DFT results

reaction MoH2Cp2* → MoH2(cyclo[CCHCHCHCH])(Cp)* + H* on Mo(110) precovered with 4.6 H per nm², in-plane cell area 1.75 nm² by harmonic transition-state theory on rev-vdW-DF2 (remark: this method missed its lab check on clean surfaces' barriers; may be too fast, as any rise to the separated fragments isn't counted) → log10 k_f(200 °C) in s⁻¹ 5.0, log10 k_f(300 °C) in s⁻¹ 6.5, log10 k_f(400 °C) in s⁻¹ 7.5, log10 of the reactive sticking coefficient at 300 °C, neglecting site blocking by the layer 0.0